DFT results

InB3As4 (R3m), at 10 GPa by DFT-PBEsol (remark: without LO-TO splitting) => top zone-centre optical mode 738 cm^-1
AlGa4As5 (R3m) by PET-OMat-S (machine-learned potential) => volume per atom 24 Å^3/atom
Mo3W2Ru (No. 123), at the lattice parameters of Ta3W2Ru by hybrid DFT (HSE06) => average DOS within approximately ±0.2 eV of the Fermi level 0.701 states/eV per atom
RbKO (F-43m) by DFT (r2SCAN) => computed E_gap 2.0 eV
LiZrPdAl (No. 216) by WC => directionally averaged hole effective mass (harmonic mean) 0.895 m_e
Mn4Pd3Fe (No. 123) by DFT-PBEsol => formation energy from the elements 0.0 eV/atom
Ru2CoPtNi2Al6 (I4mm) by PBEsol+SOC => net magnetization 0.0 Bohr magnetons per atom
SrPt3Ga2 (No. 191) by hybrid DFT (HSE06) => C33 278.4 GPa, C44 59.32 GPa, Poisson's ratio (Voigt–Reuss–Hill average) 0.290, speed of sound (longitudinal, polycrystalline) 4.311 km/s, transverse wave speed c_T in a polycrystalline solid 2.344 km/s, elastic-constant Debye temperature T_D 294.9 K